First-principles data

adsorbed CH3O on Ir(111) with preadsorbed CO at 7.8 per nm², 1.03 nm² surface supercell by r2SCAN+rVV10//rev-vdW-DF2 (remark: the same calculation in rev-vdW-DF2 missed its lab check on clean surfaces; the layer rearranges into a higher form than its reference, and a lower one may exist) => formation energy (gas-phase references: CH4, H2O, H2) 1.31 eV, adsorption energy difference from the bare surface (positive if weaker) 0.22 eV
2H-AlN, substitutional beryllium impurity at the aluminum site neighboring a substitutional sulfur impurity at the nitrogen site, charge +1, spin 1/2, about Cs symmetry, nucleus: Al with 4 N at 1.89 to 1.90 Å, 1.9 Å from the atom with the most spin by DD-PBE0 on HSE06 geometries (remark: the isotropic part lacks core polarization) => isotropic hyperfine parameter a for ²⁷Al -26.8 MHz, ²⁷Al dipolar hyperfine coupling b (A_∥ = a_iso + 2b) 0.83 MHz
hydroxylated β-phase Ga2O3(010) surface, with terminal and bridging OH densities of 5.8 and 5.8 nm⁻², reaction O-H* + Sn(NMe2)4 → O-Sn(NMe2)3* + HNMe2 (first ligand exchange), 1.37 nm² surface cell by HSE06-D3(BJ)//r2SCAN+rVV10 => calculated band gap of the thin slab before the reaction step (surface states included) 4.62 eV, top of the slab's occupied states referenced to vacuum before the step -7.79 eV, E_LUMO − E_vac of the slab before reaction -3.17 eV, calculated E_gap (thin slab, incl. surface states, TS) 2.44 eV, calculated gap between the highest occupied and lowest unoccupied levels of the reacted thin slab (surface states included, any gaseous product removed) 2.89 eV, highest occupied orbital energy E_HOMO of the reacted slab (vacuum level at zero, any gaseous product desorbed) -5.66 eV
Al(CH3)3 adsorbed on Al-terminated Al3Ti(110) precovered with 17.1 Al per nm², 1.4 nm² cell by optB88-vdW//rev-vdW-DF2 (remark: the same calculation in rev-vdW-DF2 missed its lab check on clean surfaces; an adsorbed state may be short-lived) => adsorption energy difference from the bare surface (positive if weaker) 0.09 eV
bare GaSb(110), recoil ejection of Ga from the surface, kick along the outward normal to the Ga atom, which has 3 Ga-Sb bonds to the surface and lies 0.77 Å below the highest atom, 1.58 nm² cell at 0 K, one trajectory after a recoil of 5.505 eV by r2SCAN molecular dynamics => magnetic moment from the spin density inside the Ga's atomic spheres at a simulation time of 14.65 fs 0.00 Bohr magnetons, magnetic moment from the spin density inside the Ga's atomic spheres at a simulation time of 27.32 fs 0.00 Bohr magnetons, magnetic moment from the spin density inside the Ga's atomic spheres at a simulation time of 44.29 fs 0.15 Bohr magnetons, magnetic moment from the spin density inside the Ga's atomic spheres at a simulation time of 62.57 fs 0.00 Bohr magnetons, magnetic moment from the spin density inside the Ga's atomic spheres at a simulation time of 78.45 fs 0.00 Bohr magnetons, magnetic moment from the spin density inside the Ga's atomic spheres at a simulation time of 98.88 fs 0.00 Bohr magnetons
inward diffusion of N at the stepped Rh(211) surface, the most weakly bound atom of an adsorbed layer of 5.6 N atoms/nm² (4 per cell), with the others left on the surface, from its most stable site on the surface to that up to 2.15 Å deep by BEEF-vdW + harmonic transition-state theory on rescaled rev-vdW-DF2 geometries and vibrations (remark: not checked against measurements; metastable, as a structure with two adatoms bonded lies lower) => common logarithm of the first-order rate constant (s⁻¹) at 200 °C 3.1, common logarithm of the first-order rate constant (s⁻¹) at 300 °C 4.7, common logarithm of the first-order rate constant (s⁻¹) at 400 °C 5.9
MgO (space group Fm-3m), substitutional sulfur impurity at the oxygen site neighboring an oxygen vacancy defect, most stable configuration on the diffusion path by HSE06 (remark: not checked against measurements) => lowest eigenvalue of the elastic dipole tensor in charge state +2, with the Fermi level at the VBM (positive for lattice expansion) 19.3 eV, intermediate principal value of the elastic dipole tensor (positive = expansive) for charge state +2, Fermi level at the VBM 24.0 eV, largest principal elastic dipole component, q = +2, Fermi level referenced to and set at the VBM (positive sign for lattice dilation) 26.5 eV
amorphous In-Ga-Zn oxide (In:Ga:Zn = 5:1:3), O atom (bonded to 3 In and 1 Zn; 2.49 Å from the defect) at an O vacancy holding one H (charge -1; as H on metal; the missing O was bonded to 4 In; nearest metals In at 1.7 Å, In at 1.8 Å, In at 2.2 Å, In at 2.4 Å and Zn at 3.2 Å) by r2SCAN (remark: not checked against measurements; a learned potential made the glass; it may ionize in a larger cell; metals trap two of the electrons, and in HSE06 such forms are almost never as stable as charge +1; without the cell's charged background, about 0.2 eV higher per unit of positive charge; with the core hole its sign may differ) => initial-state O 1s core-level binding energy shift relative to the O average in the defect-free film -0.02 eV, defect-induced initial-state shift in the O 1s binding energy of the same atom -0.08 eV
tetragonal GeO2, substitutional silicon impurity at the germanium site neighboring a germanium vacancy defect, charge -2, spin 1, about C1 symmetry, nucleus: Si with 6 O at 1.76 to 1.81 Å, part of the defect, 5.4 Å from the atom with the most spin by HSE06 (remark: the isotropic part lacks core polarization) => smallest-magnitude principal value of the ²⁹Si hyperfine tensor 11.6 MHz, ²⁹Si hyperfine parameter A_2 (principal values ordered by magnitude) 12.6 MHz, largest-magnitude principal value of the ²⁹Si hyperfine tensor 13.0 MHz
zincblende GaAs, substitutional carbon impurity at the arsenic site neighboring gallium on the arsenic site, most stable geometry for each charge state by HSEsol (remark: the spin is unsure) => lowest principal elastic dipole moment at charge 0 (positive sign: defect expands the lattice) -13.4 eV, median of the three elastic dipole tensor eigenvalues for the defect with charge 0 (positive when the crystal tends to expand) -10.6 eV, P_1 in the 0 charge state (elastic dipole principal values ordered P_1 ≥ P_2 ≥ P_3, positive for dilatation of the crystal) -2.6 eV
amorphous In-Ga oxide (In:Ga = 1:5), O atom (bonded to 3 Ga; to 1 In and 3 Ga without the defect; 3.31 Å from the defect) at an O vacancy (charge +2; the missing O was bonded to 3 Ga; nearest metals Ga at 1.6 Å, Ga at 2.0 Å, Ga at 2.1 Å, In at 2.9 Å and Ga at 3.6 Å) by r2SCAN (remark: such values missed their lab check; a learned potential made the glass) => ¹⁷O quadrupolar coupling constant C_Q 5.20 MHz, electric field gradient asymmetry parameter 0.47
Ti(NMe2)4 adsorbed on bare GaN(10-10), non-dissociative adsorption, θ = 1.01 nm⁻² by r2SCAN+rVV10 (remark: partly dissociated, with a bond stretched by over 18%) => shortest Ti_ads–N_surf bond distance 2.02 angstrom, shortest N_ads–Ga_surf bond distance 1.96 angstrom, largest-magnitude change in Ti-N bond length on adsorption (signed) 0.399 angstrom, largest-magnitude change in C-N bond length on adsorption (signed) 0.036 angstrom
H-free amorphous silicon oxycarbide with 9 at.% C (Si42C10O64 model), reaction Si-O + H2S → Si-SH + H-O of one molecule with one Si-O bond, for one representative 1.67 Å Si–O bond, attacked Si coordinated by 3 O and 1 C, leaving O by 2 Si, Si–O–Si angle 131° by rev-vdW-DF2 on r2SCAN+rVV10 geometries (remark: not checked against measurements; the glass is a bond-switching model) => relative energy ΔE of the reactant complex (free gas + empty glass = 0) -0.47 eV
theta-Al2O3, substitutional nitrogen impurity at the oxygen site neighboring a substitutional nitrogen impurity at the oxygen site, charge -1, spin 1/2, on the O site with 3 Al at a mean 1.79 Å and the O site with 3 Al at a mean 1.79 Å, about C2h symmetry, nucleus: Al with 3 O at 1.77 to 1.80 Å and 1 N at 1.78 Å, 1.78 Å from the atom with the most spin, mean of 4 alike by PBEsol on HSE06 geometries (remark: this charge is never the stable one; the isotropic part lacks core polarization) => isotropic hyperfine parameter a for ²⁷Al -19.1 MHz, ²⁷Al dipolar hyperfine coupling b (A_∥ = a_iso + 2b) -1.07 MHz
gaseous formic acid (HCOOH), O atom (bonded to H and C), isolated molecule by CCSD(T) with a fixed core hole on r2SCAN+rVV10 geometries => O 1s binding energy shift relative to O bonded to 2 H in gas-phase H2O 0.83 eV
clean Al(111), band of the Al-Mo stretch of Mo bonded to four Al, two Cl and O (mixed with the motion of the slab's own bonds; one mode per cell) at the reacting site after the step MoO2Cl2 → MoOCl2* + O*, 1.1 nm² supercell by rev-vdW-DF2 (remark: the product may have lower forms) => average length of the stretching bonds 2.624 angstrom
HfO2/SiO2 on Si(001), Hf atom (bonded to 7 O at 2.07 to 2.30 Å; 4.0 Å into the amorphous HfO2 from the SiO2/HfO2 interface nearest the channel's upper face) in a stack by HSE06 (remark: one small model of the interface) => IAO partial charge on Hf in the ground state 1.55 e
amorphous InGaZnO_x (In/Ga/Zn molar ratio 4/1/1), O atom (bonded to 1 In and 3 Ga; 3.61 Å from the defect) at interstitial H (charge +1; as a hydroxyl; nearest metals Zn at 2.4 Å, Ga at 2.5 Å, In at 2.6 Å, In at 2.8 Å and In at 2.9 Å) by LAK on r2SCAN geometries (remark: such values missed their lab check; a learned potential made the glass) => ¹⁷O quadrupolar coupling constant C_Q -3.17 MHz
AlP (F-43m) with Sn on 3.12% of the Al sites (7.6×10²⁰ cm⁻³), periodic array of neutral dopants, at the undoped r2SCAN lattice by r2SCAN (remark: not checked against measurements) => spin–orbit coupling (SOC) contribution to the Fermi level position above the conduction band bottom for rigid-band filling of the pure host to the same electron density 0.000 eV
Ag (space group Fm-3m), Bi on Ag's site at the coherent twin boundary on (111) by r2SCAN (VASP) => Bader charge of Bi at the site nearest the fault plane 0.2 e, minimum Bi–Ag separation for the site nearest the fault plane 2.981 angstrom, distance of the Bi atom from its nominal position when occupying the site nearest the fault plane 0.00 angstrom, Q_Bader(Bi), far from the fault 0.2 e, d_min(Bi–Ag) far from the fault 2.981 angstrom, distance of the Bi atom from its ideal site in the bulk-like region far from the fault 0.00 angstrom
the aqueous cleavage of the Mo-O bond of MoO2(OH)-OMoO2OH (a cluster model of MoO3) by H3PO4, 4 further explicit waters, etchant at 1 mol/L, a path on which the metal first binds the new group by PBE0-D3(BJ)/SMD//B3LYP-D4 (remark: this method missed its lab check; the metal has fewer neighbors than in many solids, so may react far more easily than its film; the metal may hold too few waters; ωB97M-V's barriers on metals are below measured ones; forms with a further bridge, which can be much lower, were left out) => effective activation Gibbs energy at 25 °C (maximum rise above the lowest preceding minimum, reactants included) 39.5 kJ mol⁻¹, log10 k (Eyring, per bond, k in s⁻¹, 25 °C, 1 M etchant) 5.9
amorphous ternary oxide containing gallium and zinc in a mole ratio of 1 to 1, O atom (bonded to 2 Ga and 2 Zn; 3.00 Å from the defect) at an O vacancy (charge 0; the missing O was bonded to 2 Ga and 1 Zn; nearest metals Zn at 1.4 Å, Ga at 1.7 Å, Ga at 3.0 Å, Ga at 3.1 Å and Ga at 3.4 Å) by r2SCAN (remark: such values missed their lab check; a learned potential made the glass) => ¹⁷O quadrupolar coupling constant C_Q 2.74 MHz, electric field gradient asymmetry parameter 0.29
cleavage of the Si–C bond in Si(OH)2F-CH2SiH3 (model cluster for SiC or SiCO) by aqueous NH2O⁻, 3 additional explicit water molecules, 1 M etchant, associative mechanism by ωB97M-V/SMD//B3LYP-D4 (remark: this method missed its lab check; B3LYP-D4 and ωB97M-V disagree, so the saddle may be misplaced) => gas-phase ΔE_el part of the activation Gibbs energy at 25 °C 149.5 kJ mol⁻¹, continuum solvation term of the activation Gibbs energy ΔG‡ at 25 °C -16.6 kJ mol⁻¹, zero-point correction to the Gibbs free energy barrier at 25 °C -5.4 kJ mol⁻¹, thermal enthalpy component of the free energy barrier at 25 °C -4.4 kJ mol⁻¹, entropic contribution (−TΔS‡) to the Gibbs free energy of activation at 25 °C 14.7 kJ mol⁻¹
interstitially incorporated Ti in amorphous SiO2, net charge +3, Fermi energy at midgap, cell average over ground-state sites by HSE06 on r2SCAN geometries (remark: not checked against measurements; a learned potential made the glass) => formation energy with μ_Ti set to the energy of an isolated Ti atom -1.66 eV